Calculations on a substitutional selenium impurity at the phosphorus site (Se_P) (5-fold site) in Ca2Ni4ZnP3 (C222) (1 out of 9) with DFT (LDA) (remark: doubtful: it includes the strain energy of another functional's geometry) yield a substitutional energy of 0.31 eV. Calculations on the (001) surface of Rb2TcBr2I4 (C2/m) (6.3 Å film) with TASK yield a DOS near EF (about ±0.2 eV) of 1.558 states/eV per atom. Calculations on a substitutional gold impurity at the magnesium site (Au_Mg) in Li2MgBr4 (Cmmm) (1 out of 8) with PBEsol+SOC yield a total magnetic moment per cell of 0.987 μ_B, a largest atomic spin magnetic moment of 0.363 μ_B and a maximum magnitude of the site-projected orbital moment of 0.187 μ_B. Calculations on a (100) slab of LaAuGaAl2 (Imm2) (film 4.3 angstroms in thickness) with DFT-PBEsol yield a work function Φ of 4.16 eV. Calculations on neutral interstitial boron (B_i) in Sc2NO (R-3m) (28-atom supercell, elemental reference states) with DFT (r2SCAN) yield a formation energy E_f of 3.69 eV. Calculations on Mg3ZnCd2S4Se2 (P1) with DFT-PBEsol yield an effective mass of electrons of 0.19 m0. Calculations on a substitutional cobalt impurity at the copper site (Co_Cu) in La3Cu4Al4 (I-42m) (1 out of 12) with hybrid DFT (HSE06) yield a substitutional energy of 1.03 eV. With hybrid DFT (HSE06), we obtain for the (110) surface of Ru2CoCuAl4 (P4mm) (10.5 Å film) a calculated energy gap of 0.00 eV. With SCAN+rVV10, we obtain for the (11-20) surface of CsSrBr3 (R3c) (16.7 Å film) a calculated energy gap of 4.77 eV. Calculations on Zr2PtGa3 (P6_3/mmc) with HISS yield a DOS near EF (about ±0.4 eV) of 0.551 states/eV per atom. With DFT-PBEsol, we obtain for a substitutional bismuth impurity at the antimony site (Bi_Sb) in Ni2Sn2Sb (P-1) (1 out of 6) a DOS near EF (about ±0.4 eV) of 0.458 states/eV per atom. Calculations on a (11-20) slab of Sr2AsCl (R-3m) (film 11.1 angstroms in thickness) with r²SCAN+D3(BJ)+SOC yield a calculated energy gap of 1.08 eV.